rev-vdW-DF2 run on Q³ α-cristobalite SiO2(101) surface (4.9 SiOH nm⁻²), band of the rock of CH3 bonded to Mo (mixed with the Mo-C stretch of CH3 bonded to Mo; the lower in wavenumber of 2 such; one mode per cell) at the reacting site after the step O-MoCl4* + AlMe3 → O-MoMeCl3* + AlMe2Cl (earlier: MoCl5 binds at O-H and loses Cl as HCl), lateral cell size 1.6 nm² (remark: such values missed their lab check in r2SCAN+rVV10; the product may have lower forms) finished: harmonic frequency = 616 cm^-1